Simulation summary

formula  symmetry  system  method  calculated smallest direct gap [eV]
LaBiO₂I₂  P4mm, no. 99  -  DD-r2SCANH  3.248
Ca2AlGaNb2O10  C2  -  EV93  3.354
Rb2Mg2PAs  P4mm  -  LAK  2.098
FePTe  P2₁/c, no. 14  at the lattice parameters of FeAsTe  PBE0  2.691